Simulation summary

1. CaClPS2Zn3 (Immm): r2SCAN (remark: doubtful: the cell and its end members may not have kept one structure) ΔE_mix vs. I4/mmm Ca4PS2Cl and I4/mmm Zn4PS2Cl 64.58 meV atom⁻¹